[DFT-HSE06] cubic diamond (C), H_i-S_C associate, charge 0, spin 1/2, about Cs symmetry, nucleus: H with 1 S at 1.28 Å, part of the defect, 1.28 Å from the atom with the most spin: eigenvalue of A(¹H) closest to zero = 3.77 MHz, middle principal ¹H HFC value by magnitude = -11.3 MHz, largest-magnitude eigenvalue of A(¹H) = -14.3 MHz
[DFT-HSE06] HfSiO4 (I41/amd), F on O's site next to interstitial H, charge +1, spin 1/2, about C1 symmetry, nucleus: H with 2 O at 1.82 to 2.06 Å, 1 Si at 1.98 Å and 1 F at 2.01 Å, part of the defect and with the most spin (remark: this charge is never the stable one): eigenvalue of A(¹H) closest to zero = 1215 MHz, middle principal ¹H HFC value by magnitude = 1222 MHz, largest-magnitude eigenvalue of A(¹H) = 1234 MHz